Q: What does transition-state theory on rev-vdW-DF2//r²SCAN+rVV10 give for the reaction PH3(g) + H* → PH2* + H2(g) (exchange with a surface group; the two bonds swap partners) at a surface Ge atom next to Si on hydrogen-covered silicon (001) 2×1 surface (2.36 nm² supercell) (remark: not checked against measurements)?
A: The log10 of the reaction rate per free site in s⁻¹ from the gas at 1 Torr and 400 °C is -10.1, the log10 of the reaction rate per free site in s⁻¹ from the gas at 1 Torr and 600 °C is -7.0, the log10 of the reaction rate per free site in s⁻¹ from the gas at 1 Torr and 800 °C is -5.0 and the log10 of the reaction rate per free site in s⁻¹ from the gas at 1 Torr and 1000 °C is -3.6.

Task: estimate the RPBE on r²SCAN geometries result for Au diffusing by the vacancy mechanism in nickel monoaluminide (Pm$\bar{3}$m) (Ni-site substitutional–vacancy pair, vacancy also on the Ni site) (remark: not checked against measurements; an upper bound; activation energies built on it missed their lab check).
Answer: E$_m$ (3D) 2.39 eV and peak energy of the highest impurity–vacancy exchange step, measured from the most strongly bound impurity–vacancy pair 1.88 eV

Q: What does r²SCAN+rVV10 give for H-covered Ni(100) at a coverage of 1.0 H atoms/nm², starting from the clean surface (0.96 nm² supercell)?
A: The ⟨q$_{Bader}$⟩, added H, CN_Ni = 4 is -0.29 e and the d_H-Ni (avg.), added H bound to 4 Ni is 1.840 Å.

Task: estimate the LAK on r²SCAN geometries result for an In atom (bonded to 6 O; 3.88 Å from the defect) at an O vacancy (charge 0; the missing O was bonded to 3 In; nearest metals In at 1.5 Å, In at 1.8 Å, In at 3.0 Å, In at 3.6 Å and In at 3.7 Å) in amorphous In$_2$O$_3$ (a-In$_2$O$_3$) (remark: such values missed their lab check, which had only other elements; a learned potential made the glass).
Answer: ¹¹⁵In nuclear quadrupole coupling constant (C_Q) 115 MHz